Calculated properties

## In$_{4}$AlPN$_{4}$ (Imm2, no. 44)
r²SCAN results
mean distance from N to its 4 nearest neighbours: 2.150 Å

## In$_{3}$Al$_{3}$N$_{5}$Sb (Cm, no. 8)
r²SCAN results
mean distance from N to its 4 nearest neighbours: 2.072 Å

## In$_{2}$Ga$_{4}$As$_{3}$NSb$_{2}$ (P1, no. 1)
r²SCAN results
mean distance from N to its 4 nearest neighbours: 2.122 Å

## GaIn4AsN4 (Cm)
r²SCAN results
mean distance from N to its 4 nearest neighbours: 2.148 Å
mean distance from As to its 4 nearest neighbours: 2.545 Å

## In$_{5}$P$_{2}$N$_{2}$Sb (Cm, no. 8)
r²SCAN results
mean distance from N to its 4 nearest neighbours: 2.241 Å

## GaAl$_{3}$PNAs$_{2}$ (Cm, no. 8)
r²SCAN results
mean distance from N to its 4 nearest neighbours: 2.028 Å
mean distance from P to its 4 nearest neighbours: 2.364 Å

## Sc$_{3}$Al$_{3}$N$_{2}$O$_{6}$ (C2/m, no. 12)
r²SCAN results
mean distance from N to its 4 nearest neighbours: 1.998 Å

## Ga$_{3}$N$_{2}$Sb (Cm, no. 8)
r²SCAN results
mean distance from N to its 4 nearest neighbours: 2.036 Å